Simulation summary

amorphous Si3N4 with 4.3 NH2 and 4.3 NH per nm², reaction Ru(tmm)(CO)3 → Ru(tmm)(CO)2* + CO (Ru(tmm)(CO)3 = tricarbonyl(trimethylenemethane)ruthenium) at a full inhibitor layer of pinacolborane (bound by HBpin + H* → BC6H12O2* + H2; 1.7 per nm²), less one molecule per cell,, 1.16 nm² cell, gas at 10 Pa; transition-state theory on optB88-vdW//r2SCAN+rVV10 (remark: not checked against measurements; an unconfirmed saddle; its edge-sharing tetrahedra may be unusually reactive; one patch of a glass that a learned potential made; the slab has a lower form; with estimated vibrations); common logarithm of the net per-site reaction rate in s⁻¹ at 150 °C, competition from other reactions ignored -7.9; common logarithm of the net per-site reaction rate in s⁻¹ at 250 °C, competition from other reactions ignored -6.4; common logarithm of the net per-site reaction rate in s⁻¹ at 350 °C, competition from other reactions ignored -5.4
w-CoO(0001) with a bridging OH density of 5.7 × 10¹⁴ cm⁻² (Co native oxide model), reaction MoO2Cl2 → MoO2Cl2* (between the inhibitors) at a full inhibitor layer of 3-hexyne (bound by hexyne + H* → C6H11*; 2.8 per nm²), less one molecule per cell,, 1.40 nm² supercell, gas pressure 10 Pa; transition-state theory on HSE06-D3(BJ)//r2SCAN+rVV10 (remark: not checked against measurements; a lower path may exist; a surface atom is drawn up, over an unknown barrier; from a constrained structure, not a true saddle; the reference layer relaxed to a lower form; the top may be a constrained point on the way into the layer; with estimated vibrations); common logarithm of the net per-site reaction rate in s⁻¹ at 250 °C, competition from other reactions ignored -3.6; common logarithm of the net per-site reaction rate in s⁻¹ at 400 °C, competition from other reactions ignored 0.2; common logarithm of the net per-site reaction rate in s⁻¹ at 550 °C, competition from other reactions ignored -0.3
clean copper (111) surface, reaction [C6H6N]* + HfCp2Me2 → Me* + [C6H6N]Hf(C5H5)2Me (HfCp2Me2 = bis(cyclopentadienyl)dimethylhafnium) at a full inhibitor layer of aniline (bound by aniline → C6H6N* + ½ H2; 5.4 per nm²), less one molecule per cell,, 1.48 nm² supercell, gas pressure 10 Pa; transition-state theory on rev-vdW-DF2//r2SCAN+rVV10 (remark: not checked against measurements; a surface atom is drawn up, over an unknown barrier; an inhibitor lifts off the surface, over an unknown barrier; from a constrained structure, not a true saddle; with estimated vibrations); common logarithm of the net per-site reaction rate in s⁻¹ at 150 °C, competition from other reactions ignored -14.3; common logarithm of the net per-site reaction rate in s⁻¹ at 250 °C, competition from other reactions ignored -12.0; common logarithm of the net per-site reaction rate in s⁻¹ at 350 °C, competition from other reactions ignored -10.3
amorphous HfO2 with 6.7 OH per nm², reaction O-H* + HfCl4 → O-HfCl3* + HCl at a full inhibitor layer of 1,2,4-triazole (bound by triazole + OH* → C2H2N3* + H2O; 4.2 per nm²), less one molecule per cell,, 1.19 nm² cell, gas at 10 Pa; transition-state theory on HSE06-D3(BJ)//r2SCAN+rVV10 (remark: not checked against measurements; an unconfirmed saddle; one patch of a glass that a learned potential made; other bonds change too; with estimated vibrations); common logarithm of the net per-site reaction rate in s⁻¹ at 150 °C, competition from other reactions ignored -1.7; common logarithm of the net per-site reaction rate in s⁻¹ at 250 °C, competition from other reactions ignored 1.1; common logarithm of the net per-site reaction rate in s⁻¹ at 350 °C, competition from other reactions ignored 1.7
a-SiO₂ substrate with 4.1 Si-CH₃ sites per square nanometre, reaction RuCp2 → Ru(C5H5)* + C5H5* (opening one of the surface's Si-O bonds; RuCp2 = bis(cyclopentadienyl)ruthenium), 1.45 nm² supercell, gas pressure 10 Pa; transition-state theory on optB88-vdW//r2SCAN+rVV10 (remark: r2SCAN+rVV10 missed its lab check on sticking probabilities; may include the release of crowding strain; one patch of a glass that a learned potential made; the product can fall back, so it assumes a further step that takes 1 s; the saddle may be that of another motion; the slab may have a lower form); common logarithm of the net per-site reaction rate in s⁻¹ at 150 °C, competition from other reactions ignored -53.3; common logarithm of the net per-site reaction rate in s⁻¹ at 250 °C, competition from other reactions ignored -45.5; common logarithm of the net per-site reaction rate in s⁻¹ at 350 °C, competition from other reactions ignored -40.2; common logarithm of the net per-site reaction rate in s⁻¹ at 450 °C, competition from other reactions ignored -36.4
O-precovered Ru(0001) (θ = 0.25 ML, hcp hollows, 2×2 structure), reaction Ru(tmm)(CO)3 → C7H5O3Ru* + H* (by C-H scission, on the surface's metal atoms; Ru(tmm)(CO)3 = tricarbonyl(trimethylenemethane)ruthenium) at a full inhibitor layer of aniline (bound by aniline → C6H6N* + ½ H2; 4.0 per nm²), 1.76 nm² supercell, gas pressure 10 Pa; transition-state theory on optB88-vdW//r2SCAN+rVV10 (remark: not checked against measurements; an unconfirmed saddle; assumes that the H is carried off; includes a rearrangement of the surface; the inhibitors move aside, over an unknown barrier; with estimated vibrations); common logarithm of the net per-site reaction rate in s⁻¹ at 150 °C, competition from other reactions ignored -18.2; common logarithm of the net per-site reaction rate in s⁻¹ at 250 °C, competition from other reactions ignored -15.3; common logarithm of the net per-site reaction rate in s⁻¹ at 350 °C, competition from other reactions ignored -13.3
clean tungsten (110) surface, reaction Hf(NMe2)4 → C8H23HfN4* + H* (by C-H scission; Hf(NMe2)4 = tetrakis(dimethylamido)hafnium) at a full inhibitor layer of CF3C2H4SH (bound by CF3C2H4SH → C3H4SF3* + ½ H2; 6.1 per nm²), less one molecule per cell,, 1.48 nm² supercell, gas pressure 10 Pa; transition-state theory on rev-vdW-DF2//r2SCAN+rVV10 (remark: not checked against measurements; the reference layer relaxed to a lower form; with estimated vibrations); common logarithm of the net per-site reaction rate in s⁻¹ at 150 °C, competition from other reactions ignored -32.5; common logarithm of the net per-site reaction rate in s⁻¹ at 250 °C, competition from other reactions ignored -27.6; common logarithm of the net per-site reaction rate in s⁻¹ at 350 °C, competition from other reactions ignored -24.2
pristine (100) surface of TiN, reaction [C6H6N]* + Mo(MeCp)(CO)2(NO) → [C6H6N]Mo(MeCp)(CO)(NO)* + CO (Mo(MeCp)(CO)2(NO) = dicarbonyl(methylcyclopentadienyl)(nitrosyl)molybdenum) at a full inhibitor layer of aniline (bound by aniline → C6H6N* + ½ H2; 4.5 per nm²), 1.78 nm² supercell, gas pressure 10 Pa; transition-state theory on r2SCAN+rVV10 (remark: not checked against measurements; from a constrained structure, not a true saddle; its electronic state is in doubt; the final products' energy is unknown; with estimated vibrations); common logarithm of the net per-site reaction rate in s⁻¹ at 150 °C, competition from other reactions ignored -47.1; common logarithm of the net per-site reaction rate in s⁻¹ at 250 °C, competition from other reactions ignored -38.8; common logarithm of the net per-site reaction rate in s⁻¹ at 350 °C, competition from other reactions ignored -33.1
hydroxylated rutile SnO2(110), with 4.7 terminal OH and 4.7 bridging OH per nm², reaction Ru(dmbd)(CO)3 → Ru(dmbd)(CO)2* + CO (Ru(dmbd)(CO)3 = tricarbonyl(2,3-dimethylbutadiene)ruthenium), 1.29 nm² cell, gas at 10 Pa; transition-state theory on r2SCAN+rVV10 (remark: this method missed its lab check on sticking probabilities; sensitive to the slab's thickness); common logarithm of the net per-site reaction rate in s⁻¹ at 150 °C, competition from other reactions ignored -10.6; common logarithm of the net per-site reaction rate in s⁻¹ at 250 °C, competition from other reactions ignored -8.7; common logarithm of the net per-site reaction rate in s⁻¹ at 350 °C, competition from other reactions ignored -7.4; common logarithm of the net per-site reaction rate in s⁻¹ at 450 °C, competition from other reactions ignored -6.4
Si₀.₅Ge₀.₅(100) surface in which each Si–Ge dimer has OH on Si and H on Ge, with the OH alternating between the two sides of the row, reaction Ru(EtCp)2 → Ru(EtCp)* + EtCp* (with further changes of bonds, opening one of the surface's Si-Ge bonds; Ru(EtCp)2 = bis(ethylcyclopentadienyl)ruthenium), 1.22 nm² supercell, gas pressure 10 Pa; transition-state theory on optB88-vdW//r2SCAN+rVV10 (remark: r2SCAN+rVV10 missed its lab check on sticking probabilities; a higher saddle may lie on the way; crowded by its periodic images; one random arrangement of the alloy; other bonds change too; the product can fall back, so it assumes a further step that takes 1 s; with estimated vibrations); common logarithm of the net per-site reaction rate in s⁻¹ at 150 °C, competition from other reactions ignored -25.9; common logarithm of the net per-site reaction rate in s⁻¹ at 250 °C, competition from other reactions ignored -21.1; common logarithm of the net per-site reaction rate in s⁻¹ at 350 °C, competition from other reactions ignored -18.0; common logarithm of the net per-site reaction rate in s⁻¹ at 450 °C, competition from other reactions ignored -16.9
a-TiO₂/O-MoH(C₅H₅)₂* with 4.1 OH nm⁻², formed via O-H* + MoCp2H2 → O-MoH(C₅H₅)₂* + H₂, reaction MoH(C5H5)2* + H2 → MoH2(C5H5)* + CpH, 1.46 nm² supercell, gas pressure 10 Pa; transition-state theory on optB88-vdW//r2SCAN+rVV10 (remark: not checked against measurements; a lower path may exist; one patch of a glass that a learned potential made; the adsorbed and transition states count from slightly different forms of the surface; the reference surface relaxed to a lower form; the surface rearranged as it relaxed; with estimated vibrations); common logarithm of the net per-site reaction rate in s⁻¹ at 150 °C, competition from other reactions ignored -16.3; common logarithm of the net per-site reaction rate in s⁻¹ at 250 °C, competition from other reactions ignored -12.7; common logarithm of the net per-site reaction rate in s⁻¹ at 350 °C, competition from other reactions ignored -10.3; common logarithm of the net per-site reaction rate in s⁻¹ at 450 °C, competition from other reactions ignored -8.5
disordered RuO₂ layer on Ru(0001), with 3.8 OH per nm² (a model of ruthenium's native oxide), reaction Ru(EtCp)2 → C14H17Ru* + H* (by C-H scission, and then H2O leaves to the gas; Ru(EtCp)2 = bis(ethylcyclopentadienyl)ruthenium) at a full inhibitor layer of pyridine (bound by pyridine → pyridine*; 1.9 per nm²), less one molecule per cell,, 1.57 nm² supercell, gas pressure 10 Pa; transition-state theory on rev-vdW-DF2//r2SCAN+rVV10 (remark: not checked against measurements; a higher saddle may lie on the way; an unconfirmed saddle; its electronic state is in doubt; one patch of a glass that a learned potential made; with estimated vibrations); common logarithm of the net per-site reaction rate in s⁻¹ at 150 °C, competition from other reactions ignored -5.0; common logarithm of the net per-site reaction rate in s⁻¹ at 250 °C, competition from other reactions ignored -4.2; common logarithm of the net per-site reaction rate in s⁻¹ at 350 °C, competition from other reactions ignored -3.7
Si(100)-(2×1) with H-Si-Si-H surface dimers (one H per dimer atom), reaction NiCp2 → NiC10H10* (in which the surface's Si-Si bond parts; NiCp2 = bis(cyclopentadienyl)nickel), 1.18 nm² supercell, gas pressure 10 Pa; transition-state theory on optB88-vdW//r2SCAN+rVV10 (remark: r2SCAN+rVV10 missed its lab check on sticking probabilities; a spin crossing wasn't calculated; its electronic state is in doubt; with estimated vibrations); common logarithm of the net per-site reaction rate in s⁻¹ at 150 °C, competition from other reactions ignored -12.1; common logarithm of the net per-site reaction rate in s⁻¹ at 250 °C, competition from other reactions ignored -9.8; common logarithm of the net per-site reaction rate in s⁻¹ at 350 °C, competition from other reactions ignored -8.3; common logarithm of the net per-site reaction rate in s⁻¹ at 450 °C, competition from other reactions ignored -7.2
clean molybdenum (110) surface, reaction C2H5* + H2 → C2H6 + H* at a full inhibitor layer of iodoethane (bound by EtI → C2H5* + I*; 2.6 per nm²), 1.54 nm² supercell, gas pressure 10 Pa; transition-state theory on optB88-vdW//r2SCAN+rVV10 (remark: r2SCAN+rVV10 missed its lab check on layers' densities and losses; a lower path may exist; the loss may only thin the layer; the saddle may be that of another motion); common logarithm of the net per-site reaction rate in s⁻¹ at 150 °C, competition from other reactions ignored -3.6; common logarithm of the net per-site reaction rate in s⁻¹ at 250 °C, competition from other reactions ignored -2.3; common logarithm of the net per-site reaction rate in s⁻¹ at 350 °C, competition from other reactions ignored -1.4; common logarithm of the net per-site reaction rate in s⁻¹ at 450 °C, competition from other reactions ignored -0.8
hydroxylated m-ZrO₂(1̄11) slab carrying 4.5 bridging OH per nm², reaction MoCl5 → MoCl4* + Cl* at a full inhibitor layer of ethanol (bound by EtOH + OH* → C2H5O* + H2O; 4.5 per nm²), 1.33 nm² supercell, gas pressure 10 Pa; transition-state theory on r2SCAN+rVV10 (remark: not checked against measurements; from a constrained structure, not a true saddle; in the adsorbed product the ligand only bridges to the surface; no saddle was found; the product can fall back, so it assumes a further step that takes 1 s; with estimated vibrations); common logarithm of the net per-site reaction rate in s⁻¹ at 250 °C, competition from other reactions ignored -3.5; common logarithm of the net per-site reaction rate in s⁻¹ at 400 °C, competition from other reactions ignored -5.8; common logarithm of the net per-site reaction rate in s⁻¹ at 550 °C, competition from other reactions ignored -7.3
H-terminated 4H-SiC(0001) (one H per surface Si atom), reaction RuO4 → RuO3(H)* + O(H)* (in which its Ru-O bond parts, with what it took from the surface in brackets), 0.98 nm² supercell, gas pressure 10 Pa; transition-state theory on r2SCAN+rVV10 (remark: this method missed its lab check on sticking probabilities; a structure isn't fully relaxed; on the hexagonally stacked one of this polytype's two terraces); common logarithm of the net per-site reaction rate in s⁻¹ at 150 °C, competition from other reactions ignored -8.8; common logarithm of the net per-site reaction rate in s⁻¹ at 250 °C, competition from other reactions ignored -4.8; common logarithm of the net per-site reaction rate in s⁻¹ at 350 °C, competition from other reactions ignored -2.1; common logarithm of the net per-site reaction rate in s⁻¹ at 450 °C, competition from other reactions ignored -0.6